Calculations on TaCuS2 (space group P-3m1, #164) with r²SCAN yield a shear modulus of 29 GPa and a Young modulus of 73 GPa.
With r²SCAN, we obtain for a (001) slab of Pd3Te (space group I4/mmm, #139) a WF of 4.36 eV.
With optB86b-vdW, we obtain for a (0001) slab of NbTaTe2S2 (space group P-3m1, #164) a WF of 6.26 eV.
Calculations on a (011) slab of Ti2Ga2O7 (space group P21/c, #14) with r²SCAN yield a surface energy γ of 1.01 J/m^2.